Simulation summary

Compound & Symmetry & Theory & Mean imaginary part of the interband dielectric function from 800 to 2500 nm \\
\hline
Sn$_{2}$RhLa$_{2}$ & No. 12 & r2SCAN & 28 \\
TaScSbO$_{6}$ & No. 102 & r2SCAN & 3.3 \\
Ni$_{3}$MgSr$_{2}$As$_{4}$ & No. 115 & r2SCAN & 26 \\
SnZr$_{4}$C$_{2}$Te & No. 187 & r2SCAN & 30 \\
TiPd6Al & P4/mmm & r2SCAN & 37 \\
Rh$_{2}$Ni$_{2}$GeSi & No. 26 & r2SCAN & 33 \\
LaIr2In5 & Immm & r2SCAN & 34 \\
La6Ru2IrAu & R3 & r2SCAN & 34 \\
Ir$_{6}$Ru$_{2}$V & No. 12 & r2SCAN & 95 \\
Ir$_{2}$RuMn & No. 139 & r2SCAN & 66 \\
Sc2HfAl9 & P4/mmm & r2SCAN & 24 \\
Ga$_{3}$Hf & No. 139 & r2SCAN & 29 \\
Sr2Ag4SbAs3 & P-4m2 & r2SCAN & 14 \\
PtZr$_{3}$O & No. 63 & r2SCAN & 33 \\
Zn$_{2}$Pt$_{4}$Zr$_{3}$ & No. 12 & r2SCAN & 40 \\
Nb$_{4}$Ti$_{2}$Ge$_{5}$ & No. 72 & r2SCAN & 38 \\
Sn$_{3}$Zr$_{5}$Sb & No. 193 & r2SCAN & 32 \\
AuSiTe & No. 12 & r2SCAN+rVV10 & 4.9 \\
Cu$_{2}$Pt$_{5}$ & No. 15 & r2SCAN & 81 \\
Zr$_{2}$Te$_{3}$ & No. 15 & r2SCAN+rVV10 & 16 \\
GaCuCaGe$_{2}$ & No. 119 & r2SCAN & 25 \\
ScZr2Ga6 & P6/mmm & r2SCAN & 27 \\
ZnWTi$_{2}$ & No. 123 & r2SCAN & 28 \\
CaLa3Pt8 & R3m & r2SCAN & 41 \\